DFT results

## otherwise H-terminated Si(001)-(2×1) with rebonded SB steps, reaction SiHCl3(g) → SiCl3* + H* (dissociative adsorption) at two neighbouring rebonded atoms at a step's foot (bare Si and bare Si), 4.73 nm² cell
transition-state theory on r²SCAN+rVV10 results
remark: this method missed its lab check on barriers
log10(k/s⁻¹) from the adsorbed state at 800 °C: 12.2
log10(k/s⁻¹) from the adsorbed state at 1000 °C: 12.2

## dissociation of adsorbed P2 into 2 adsorbed P atoms on Ru(10-15)
rev-vdW-DF2 results
remark: the saddle has no imaginary mode on a rigid slab
breaking P–P bond length in the transition state: 2.38 angstrom
net QTAIM charge on the adsorbate in the transition state: -0.30 e
ZPVE correction to the forward barrier height: -0.01 eV

## wurtzite AlN [P63mc], O on N's site next to a vacancy of Al, charge -1, spin 1/2, about C1 symmetry, nucleus: Al with 4 N at 1.87 to 1.89 Å, 1.88 Å from the atom with the most spin
r²SCAN on HSE06 geometries results
remark: the isotropic part lacks core polarization
isotropic ²⁷Al HFCC: -24.8 MHz
²⁷Al dipolar hyperfine coupling b (A∥ = a_iso + 2b): 1.14 MHz

## one In atom on free-standing monolayer 1H-MoS2 with two neighbouring S vacancies in the upper face
rev-vdW-DF2 on r²SCAN+rVV10 geometries results
remark: the same calculation in r2SCAN+rVV10 missed its lab check
Eb at the lowest-energy site, relative to the free atom (positive = bound): 2.48 eV
saddle-point energy for permeation relative to the free atom: 2.47 eV
energy at the most stable site relative to an adatom on the pristine sheet: -1.21 eV
energy difference between the penetration transition state and an adatom on the pristine sheet, positive if the transition state is higher: 3.74 eV

## single Cl-for-O substitution in an amorphous oxide with cation composition In:Ga:Zn = 1:3:6, at an O site originally bonded to Ga at 1.82 Å, Zn at 1.87 Å, Zn at 1.94 Å
DD-PBE0 results
remark: a learned potential made the glass; not checked against measurements; one site in one model; the ion has left its site, so it's more like an interstitial near a neutral vacancy
(-/+) charge transition level below the CBM: 0.38 eV

## gas-phase reaction GeCl4 + NH3 → GeCl3(NH2) + HCl
transition-state theory on ωB97M(2)//PBE0-D3(BJ) results
remark: not checked against measurements; the barrier from the reactants' complex may be much higher
log10(k′/s⁻¹), with k′ the pseudo-first-order rate constant at 100 Pa co-reactant and 200 °C: -5.3
log10(k′/s⁻¹), with k′ the pseudo-first-order rate constant at 100 Pa co-reactant and 300 °C: -3.9
log10(k′/s⁻¹), with k′ the pseudo-first-order rate constant at 100 Pa co-reactant and 400 °C: -2.9

## amorphous WO3 surface bearing 4.1 OH groups per square nanometer, a model of the native oxide on W metal, reaction aniline → NHPh* + H* (by N-H scission), 1.46 nm² cell, gas at 10 Pa
transition-state theory on rev-vdW-DF2//r²SCAN+rVV10 results
remark: this method missed its lab check on sticking probabilities; one patch of a glass that a learned potential made; the product can fall back, so it assumes a further step that takes 1 s; with estimated vibrations
log₁₀ of the net reaction rate per surface site (s⁻¹) at 150 °C, side reactions ignored: -10.7
log₁₀ of the net reaction rate per surface site (s⁻¹) at 250 °C, side reactions ignored: -11.3
log₁₀ of the net reaction rate per surface site (s⁻¹) at 350 °C, side reactions ignored: -11.7
log₁₀ of the net reaction rate per surface site (s⁻¹) at 450 °C, side reactions ignored: -12.0

## monoclinic ZrO2 [P21/c], Sn migration by the interstitial mechanism, path: the lowest for long-range travel along one line, charge +4
r2SCAN results
remark: it may have changed its form; not checked against measurements
Em at -2% biaxial (001) in-plane strain: 2.417 eV
Em at +2% biaxial (001) in-plane strain: 2.197 eV

## the gas-phase reaction AlBr3(CO) → AlBr3 + CO
CCSD(T)//PBE0-D3(BJ) results
bond-breaking enthalpy at 298 K: 42.5 kJ mol⁻¹

## diffusion of the Co vacancy along the coincidence interface of B20 CoSi(001) with Ta-terminated WC-type TaN(0001), matched at 8:21 surface cells, rotated by 0°, TaN strained by -0.5% and -1.5%
RPBE results
remark: the same calculation in r2SCAN missed its lab check; an idealized interface; not relaxed in its magnetic state; the saddle's electronic state is unsure; the interface was relaxed in a higher electronic state
excess migration barrier over bulk for the easiest direction: -0.40 eV
migration barrier in the easiest direction minus the bulk's, plus the segregation energy: -0.75 eV

## aluminium [Fm-3m, no. 225], surface step with line direction [010] on the (100) plane, unreconstructed, one layer high
RPBE on rescaled PBEsol geometries results
remark: the same calculation in r2SCAN+rVV10 missed its lab check; not converged with the slab's thickness or the k-mesh
ratio of this step's formation energy per unit length to that of the step along [011]: 1.46
line energy of an isolated step (extrapolated from terraces 6.0 to 14.1 Å wide): 48.2 meV/Å

## atomic Cl adsorbed on Al-terminated RuAl(100) precovered with 5.6 CH3 per nm², 1.07 nm² cell
rev-vdW-DF2 results
net Bader charge of the adsorbate: -0.84 e
ΔWF on adsorption: 0.22 eV
ω_max of the adsorbate (harmonic): 225 cm-1

## a single Ru adatom on Cu(100) with a quarter monolayer of S
r²SCAN+rVV10 results
remark: functionals disagree on its spin; the added element's arrangement is assumed
d(ad–S), shortest, most stable site: 2.35 angstrom
adatom z coordinate at its ground-state site, with the clean surface's topmost atom at z = 0: 0.41 angstrom
Bader charge at the lowest-energy site: 0.34 e
abs(μ_spin) on the adatom (Hirshfeld, lowest site): 1.96 μ_B

## TS for the gas-phase reaction of Si(OCH3)3(CH2CH2CH3) with Si(CH3)(OSiH3)3 to give Si(CH3)(OCH3)2(CH2CH2CH3) and Si(OCH3)(OSiH3)3, singlet path; second reactant: a molecular model of a methyl; surface modeled: a low-k organosilicate
ωB97X-D3(BJ) results
absolute value of the imaginary frequency: 154 cm-1
Si···Si separation in the additional bonding interaction between the two reactants: 2.80 angstrom
bond order from Mayer analysis of the extra Si···Si contact between the two reacting species: 0.18
Hirshfeld group charge Q of the atoms originating from the first reactant: 0.09 e

## an adatom of Cr on free-standing monolayer 2H-MoTe2
rev-vdW-DF2 results
remark: the same atoms are lower as another defect; such values missed their lab check
(0/+) charge transition level above the VBM: 0.55 eV
(0/+) charge transition level below the CBM: 0.56 eV
defect level ε(+1/0) with respect to the vacuum level: -4.53 eV

## MoCl5 adsorption on clean Ia-3 Y2O3(111), coverage 0.52 per nm², intact
r²SCAN+rVV10 results
remark: at best metastable, as a reacted form is lower in r2SCAN+rVV10
net Bader charge of the adsorbate: -0.64 e
change in vacuum level on adsorption: 0.67 eV
size of the Hirshfeld-partitioned spin moment on the adsorbed species: 1.03 μ_B

## zinc-blende SiGe [F-43m], interstitial O, an ordered alloy, charge 0
r2SCAN results
remark: such values missed their lab check; one k-point can split like atoms by about 0.3 eV
initial-state Ge 2p core-level binding energy shift relative to the pristine crystal for an atom 1.8 Å from the defect center: -0.01 eV
initial-state Ge 2p core-level binding energy shift relative to the pristine crystal for an atom 2.9 Å from the defect center: -0.28 eV
Ge 2p binding-energy shift from the defect-free crystal in the initial-state approximation (average of 2 atoms 3.3 Å from the defect center): -0.18 eV
Ge 2p binding-energy shift from the defect-free crystal in the initial-state approximation (average of 2 atoms 3.7 Å from the defect center): 0.07 eV
initial-state Ge 2p core-level binding energy shift relative to the pristine crystal for an atom 4.1 Å from the defect center: 0.06 eV
Ge 2p binding-energy shift from the defect-free crystal in the initial-state approximation (average of 2 atoms 5.0 Å from the defect center): -0.09 eV

## Pt(MeCp)Me3 adsorbed on hydroxylated hexagonal La2O3(0001), with 10.0 OH per nm², coverage 0.83 per nm², intact
rev-vdW-DF2//r²SCAN+rVV10 results
remark: not checked against measurements; one of several forms of this termination; the surface is metastable, as it has a lower form
adsorption energy, negative when adsorption is favourable: -0.63 eV

## regular Hf–O bond near the interface between amorphous In2O3 and amorphous HfO2 on top of it, 2.0 Å into the amorphous HfO2 from interface 1, total charge 0, reaction: among the atoms of Hf-O + HF, a step that breaks In-O, In-O, In-O, In-O, In-O, Hf-O, Hf-O, Hf-F, Hf-O, Hf-O and Hf-F and forms In-O, In-O, In-O, In-O, Hf-O, Hf-O, Hf-F, Hf-F, Hf-O and Hf-O
r²SCAN + transition-state theory with a kT/h prefactor results
remark: one path at one site in one model; a more direct path may be much lower; may include a change elsewhere in the stack; not checked against measurements
log10 of the forward rate per second (at 125 °C): -5.1
log10 of the forward rate per second (at 400 °C): 2.5
log10 of the reverse rate per second (at 125 °C): 2.3
log10 of the reverse rate per second (at 400 °C): 6.9

## lone Bi atom on a substrate-free pristine 1H-NbS2 single layer, where it lands
rev-vdW-DF2 results
remark: the same calculation in r2SCAN+rVV10 missed its lab check
distance from the sheet's mid-plane: 3.11 angstrom

## organosilicate glass (SiCOH) with one methyl group to three Si (modelled as Si30C10O55H30), one triplet O2 molecule, at one cell's lowest site, centred 2.93 Å from the nearest atom of the undisturbed glass, closest contact O to H 2.85 Å
rev-vdW-DF2 on r²SCAN+rVV10 geometries results
remark: not checked against measurements; the glass is a bond-switching model; the search can miss sites where the gas takes an electron or reacts
solution energy (relative to the free gas, negative if bound): -0.22 eV

## a-In–Ga–Zn–O with cation ratio In:Ga:Zn = 1:4:1, Zn atom (neighbours O at 1.89, 1.92 and 2.11 Å; nearest metal Ga at 3.00 Å; 2.21 Å from the defect) at an O vacancy holding one H (charge 0; as H on metal; the missing O was bonded to 2 Ga and 1 Zn; nearest metals Ga at 1.7 Å, Ga at 2.0 Å, Zn at 2.2 Å, Ga at 3.3 Å and Ga at 3.3 Å)
HSE06 on r²SCAN geometries results
remark: not checked against measurements; a learned potential made the glass; it may ionize in a larger cell; the isotropic part lacks core polarization; this form is never the stable one in HSE06
isotropic HFCC of ⁶⁷Zn: 77.7 MHz
zinc-67 principal hyperfine parameter A of smallest magnitude: 72.0 MHz
⁶⁷Zn hyperfine principal value (intermediate in magnitude): 76.3 MHz
principal value of A(⁶⁷Zn) with the largest magnitude: 84.8 MHz

## gas-phase dissociative ionization e⁻ + MoCp(OMe) → Mo(OMe)⁺ + Cp + 2 e⁻
B2GP-PLYP-D3(BJ)//ωB97X-D3(BJ) results
remark: not checked against measurements
0 K thermochemical limit for the reaction: 11.51 eV

## amorphous Ga-Zn-O with Ga:Zn = 1:1, O atom (bonded to 2 Ga and 1 Zn; 3.47 Å from the defect) at an O vacancy (charge 0; the missing O was bonded to 2 Ga and 2 Zn; nearest metals Zn at 1.7 Å, Ga at 1.8 Å, Ga at 1.8 Å, Zn at 2.6 Å and Zn at 3.1 Å)
r2SCAN results
remark: such values missed their lab check; a learned potential made the glass
¹⁷O quadrupolar coupling constant C_Q: 6.03 MHz
quadrupolar asymmetry parameter ηQ: 0.60

## amorphous Ta2O5 with 4.7×10¹⁴ OH/cm², reaction O-H* + Hf(NMe2)4 → O-Hf(NMe2)3* + HNMe2 (Hf(NMe2)4 = tetrakis(dimethylamido)hafnium) at a full inhibitor layer of (dimethylamino)trimethylsilane (bound by SiMe3(NMe2) + H* → SiC3H9* + C2H7N; 3.9 per nm²), 1.27 nm² cell, gas at 10 Pa
transition-state theory on optB88-vdW//r²SCAN+rVV10 results
remark: not checked against measurements; from a constrained structure, not a true saddle; one patch of a glass that a learned potential made; the slab has a lower form; with estimated vibrations
log10 of the rate constant from the adsorbed state in s⁻¹ at 250 °C: -46.2

## the gas-phase reaction Hf(CH3)2Cp2 + Si(O)(OSiH3)2 → Hf(OSi(OSiH3)2(cyclo[CHCHCHCHCH]))(CH3)2Cp, second reactant: a molecular model of a silanone, which is an Si=O; surface modeled: silica
r²SCAN-D4//ωB97X-D3(BJ) results
remark: not checked against measurements
Δ‡H at 298 K (singlet PES, referenced to separated reactants): -13.3 kJ mol⁻¹

## amorphous SiO2 with 4.1×10¹⁴ OH/cm², reaction O-[C3H9Si]* + ZrCl4 → O-ZrCl3* + [C3H9Si]Cl at a full inhibitor layer of (dimethylamino)trimethylsilane (bound by SiMe3(NMe2) + H* → SiC3H9* + C2H7N; 2.8 per nm²), 1.45 nm² cell
r²SCAN+rVV10 results
remark: not checked against measurements; one patch of a glass that a learned potential made; the slab has a lower form
ΔETS (vs. separated reactants): 1.17 eV
barrier height measured from the adsorbed state: 1.73 eV
adsorbed-product state energy with respect to the isolated reactants: -0.42 eV
ΔE_rxn (separated reactants → separated products): -0.06 eV

## Li2AuTl [F-43m], r2SCAN structure
r²SCAN+SOC + Boltzmann transport with a constant mean free path results
remark: the same calculation in r2SCAN missed its lab check; the lattice has imaginary phonons at 295 K in one or more functionals
apparent carrier density 1/(e·abs(⟨RH⟩)) at 295 K: 9.79 ×10²² cm⁻³
μH(295 K) per nm of mean free path: 0.587 cm² V⁻¹ s⁻¹

## rock salt Al0.75Sc0.25N with Be on 6.25% of the cation sites and compensating vacancies on 2.08% of the N sites, stress-free, one quasi-random Al33Sc12Be3N47 cell
PBEsol results
remark: not checked against measurements
lattice parameter a: 4.170 angstrom

## hydrogenated amorphous carbon (a-C:H) with 36% H (modelled as C96H54), one Ne atom, at one cell's lowest site, centred 2.42 Å from the nearest atom of the undisturbed glass, closest contact Ne to H 2.48 Å
r²SCAN+rVV10 results
remark: not checked against measurements; the glass is a bond-switching model
solution energy (relative to the free gas, negative if bound): -0.14 eV
ΔZPE of dissolution: 0.01 eV

## the reaction SiCl2N(CH3)2* → N(CH3)2* + SiCl2* on Si-terminated hexagonal MoSi2(10-11)
optB88-vdW//rev-vdW-DF2 results
remark: the same calculation in rev-vdW-DF2 missed its lab check; no saddle was found on the path
maximum energy along the proposed reaction path, relative to the adsorbed reactant: 0.43 eV

## aqueous oxidation of the Ge-Si bond of GeH-Si at a corner of a ten-atom cage cut from silicon and capped with H, as on a (111) face, with Si elsewhere (a cluster model of SiGe) by H2O2, 3 further explicit waters, etchant at 1 mol/L, an alternative to the lowest path found, one-step oxidation
ωB97M-V/C-PCM//B3LYP-D4 results
remark: this method missed its lab check; ωB97M-V's barriers for Ge and SiGe are far above those from measured etch rates
Gibbs energy of activation at 25 °C taken as the largest increase from the reactants or any preceding minimum: 147.7 kJ mol⁻¹